First-principles data

Within DFT (r2SCAN), SnCdPb2Te4 in R3m is found to have a hole conductivity effective mass (directional harmonic mean) of 0.239 m_0.
ZnMg5GeO8 in Immm was studied in DFT-PBEsol (remark: doubtful), where its hole conductivity effective mass (directional harmonic mean) equals 1.576 m_0.
UO2Cl2 in R-3m was studied in MGGAC, where its hole conductivity effective mass (directional harmonic mean) equals 3.030 m_0.
Th2NBiO in I-4m2 was studied in mBEEF, where its hole conductivity effective mass (directional harmonic mean) equals 0.265 m_0.
Al8GaIn3As12 in Cm was studied in hybrid DFT (HSE06), where its hole conductivity effective mass (directional harmonic mean) equals 0.216 m_0.
Within HISS, Rb2TiCl4Br2 in I4/mmm (remark: doubtful) is found to have a hole conductivity effective mass (directional harmonic mean) of 1.456 m_0.
Zn2CdMgTe4 in R3m was studied in DFT (r2SCAN), where its hole conductivity effective mass (directional harmonic mean) equals 0.306 m_0.
CaS2C2O6F6 in R-3 was studied in DFT (LDA) (remark: doubtful: it relaxed to a cell whose proportions differ from the given one's by over 8%), where its hole conductivity effective mass (directional harmonic mean) equals 3.617 m_0.
Within DFT (LDA), SrMg5SeS5 in P1 is found to have a hole conductivity effective mass (directional harmonic mean) of 0.531 m_0.
Within hybrid DFT (HSE06), TiZr3Mg4O12 in P-1 is found to have a hole conductivity effective mass (directional harmonic mean) of 0.886 m_0.
A sheet of Sn2PtS6 in C2/m (2 layers) was studied in r2SCAN+D3(BJ)+SOC, where its hole conductivity effective mass (directional harmonic mean) equals 0.517 m_0.
Within hybrid DFT (HSE06), SrAu2SnS4 in I222 is found to have a hole conductivity effective mass (directional harmonic mean) of 0.688 m_0.